Calculated properties

PBEsol predicts that cubic NaBaCeSbO6 (F-43m, No. 216) has a lattice parameter a of 8.390 Å, a density of 5.827 g/cc, a mean nearest-neighbour distance of 2.210 Å, a shortest Ce nearest-neighbour distance of 2.201 Å and a maximum first-shell bond length around cerium of 2.201 Å.